Computed values

With DFT-PBEsol, we obtain for Ca2 Sr1 Zn2 [#65] a lowest Γ-point phonon frequency excluding acoustic modes (imaginary reported as negative) of 70.46 cm-1.
With DFT-r2SCAN, we obtain for Sr2Ca2MgCdAs2Sb2 [Cm] a formation energy per atom of -1.15 eV/atom.
With MS-B86bl, we obtain for Au2 Ge2 Sc1 Y1 [#156] (biaxial ε∥ = -0.8%, (0001) plane) (remark: doubtful: the average over energy may be far from the value at the Fermi level itself, and can even change the other way) a mean density of states in a window of roughly ±0.2 eV centred on EF of 0.344 states/eV per atom.
With DFT-PBEsol, we obtain for H2 I4 Li1 Rb1 [#23] (remark: without LO-TO splitting) a top zone-centre optical mode of 922 cm-1.
With GW (G₀W₀@r2SCAN), we obtain for Bi1 K2 S4 Y1 [#10] a calculated band gap of 3.27 eV.
Calculations on Ga3 P2 Sb1 [#8] with DFT-PBEsol yield a volume of 22.7 Å3/atom.
With WC, we obtain for Cs1 Li1 O2 Zn1 [#119] (remark: without LO-TO splitting) a top zone-centre optical mode of 523 cm-1.
Calculations on Ge1 Se6 Sn5 [#12] with DFT-PBEsol yield a bulk elastic modulus of 57 GPa.